Computed values

formula	case	theory	remark	result
unsupported (111) nanosheet of 5 cation layers taken from the cubic P4̄3m polymorph of HfO₂	after adsorption of 4 H₂O per 44 Å² on each of the two surfaces	one-shot HSE06 on r2SCAN+rVV10 orbitals and geometries	not checked against measurements; the film left that phase as it relaxed, and what it became depends on the search; some molecules are loosely bound and turn easily; sensitive to the arrangement of H; the k-mesh can miss a band edge	ionisation energy (face with the higher vacuum level) 8.49 eV; ionisation energy (face with the lower vacuum level) 5.07 eV; electron affinity (face with the higher vacuum level) 4.37 eV; electron affinity (face with the lower vacuum level) 0.96 eV; computed band gap (counting any surface states) 4.11 eV
unsupported (1̄11) nanosheet comprising 5 cationic layers of m-Hf₀.₅Zr₀.₅O₂ (P21/c)	interleaved Hf and Zr planes, both faces modified with 4 NH-for-O replacement(s) each per 44 Å² cell	one-shot HSE06 on r2SCAN+rVV10 orbitals and geometries	this method missed its lab check; sensitive to the arrangement of H; the k-mesh can miss a band edge	ionisation energy (from the bulk band edge, mean of both faces) 5.70 eV